Calculated properties

| Formula | Symmetry | Functional | Remark | Result |
|---|---|---|---|---|
| Ni3ZnSi2 (nickel zinc silicide) | P6/mmm | r2SCAN | - | σ_abs/V for a small spherical nanoparticle in water at λ = 400–700 nm 21 μm²/μm³; σ_abs/V for a small spherical nanoparticle in water at λ = 700–1350 nm 4.0 μm²/μm³ |
| Sc-Mg-Pd-Al compound ScMgPd2Al2 | P-3m1 | r2SCAN | - | Mg quadrupolar coupling constant CQ (absolute value) 2.76 MHz; highest-frequency Mg NQR line 0.828 MHz; zz component of the Pd electric-field-gradient tensor in its principal axis system 8.16 ×10²¹ V/m²; quadrupole asymmetry parameter for palladium 0.00; Pd quadrupolar coupling constant CQ (absolute value) 130 MHz; highest-frequency Pd NQR line 39.1 MHz |
| Sc4MgRhCu2 | R-3m | r2SCAN | - | bare intraband plasma frequency ħω_p 4.08 eV; lowest bare plasma energy over all polarisations 3.64 eV; energy of the lowest plasmon mode 12.77 eV; Q_LSP (−ε′/ε″) at 633 nm 0.15; solar absorptivity of the opaque material 42 %; visible transmittance T_vis at a film thickness of 10 nm 35 % |
| HfTa4Nb | P-3m1 | r2SCAN | - | product of resistivity and electron mean free path along the least favourable axis 6.68 ×10⁻¹⁶ Ω m² |
| Ti-Ta-Mo compound TiTaMo | Cmcm | r2SCAN | - | ε2 at 0.5 eV excluding the intraband (Drude) term 87; ε2 at 0.75 eV excluding the intraband (Drude) term 61; ε2 at 1 eV excluding the intraband (Drude) term 50; ε2 at 1.25 eV excluding the intraband (Drude) term 30; ε2 at 1.5 eV excluding the intraband (Drude) term 30; ε2 at 2 eV excluding the intraband (Drude) term 22 |
| La-Zn-In-Al compound La4Zn2InAl | R-3m | r2SCAN | - | product of resistivity and electron mean free path along the least favourable axis 35.7 ×10⁻¹⁶ Ω m² |
| CaAu4Sn | F-43m | HSE06 | - | calculated band gap with SOC 0.00 eV |
| Sr-Ni-Zn compound Sr3Ni3Zn | Cmcm | r2SCAN | - | volume per atom 22.6 Å^3/atom |
| CsScGeCl6 | P312 | r2SCAN+rVV10 | - | mh* (ab plane) 19 m_0 |
| Hf2Te3 | C2/m | r2SCAN+rVV10 | - | ε2 at 0.5 eV excluding the intraband (Drude) term 47; ε2 at 0.75 eV excluding the intraband (Drude) term 31; ε2 at 1 eV excluding the intraband (Drude) term 19; ε2 at 1.25 eV excluding the intraband (Drude) term 13; ε2 at 1.5 eV excluding the intraband (Drude) term 10; ε2 at 2 eV excluding the intraband (Drude) term 11 |
| Y-Mg-Zn compound Y6MgZn2 | Immm | r2SCAN | - | real part of the relative permittivity at 633 nm -7.0; dielectric loss factor ε″ at 633 nm wavelength 13 |
| SrSmCuSe3 (strontium samarium copper selenide) | Cmcm | r2SCAN+rVV10 shifted to the HSE06 gap | 4f levels left out | calculated absorption edge offset above Eg 0.64 eV; E_onset (direct absorption, α = 10/μm) 3.41 eV; α at 589 nm (direct transitions only) 0.12 per μm; ideal solar cell efficiency η (thickness L = 0.5 μm, direct absorption) 11.5 % |